crystal; space group; case; method; remark; isotropic hyperfine coupling A_iso of the ⁷³Ge nucleus [MHz]; anisotropic ⁷³Ge hyperfine coupling constant b (A∥ = a + 2b) [MHz]
zincblende Si0.5Ge0.5; F-43m; Ge_i defect, an ordered alloy, charge +1, spin 1/2, about Cs symmetry, nucleus: Ge with 3 Si at 2.39 to 2.42 Å and 1 Ge at 2.48 Å, 3.19 Å from the atom with the most spin; PBEsol on HSE06 geometries; "this charge is never the stable one; the isotropic part lacks core polarization"; -15.4; -1.17